{"formula": "tetragonal molybdenum disilicide (MoSi₂)", "sg": "I4/mmm", "case": "suspended (110)-oriented film, 1.81 nm in thickness,, 8 layers of atoms, upper face decorated with ordered oxygen adatoms at an areal density of 5.6 nm⁻²", "xc": "DFT (r2SCAN)", "remark": "not checked against measurements", "E_ads per O atom (vs. ½ O₂, negative = exothermic, ZPE excluded) [eV]": -3.22}